Compound	Symmetry	System	Theory	Calculated bandgap energy [eV]
gold rhodium oxide (AuRhO2)	P63/mmc, #194	(10-10) face, 5.3 Å slab	HISS+SOC	1.31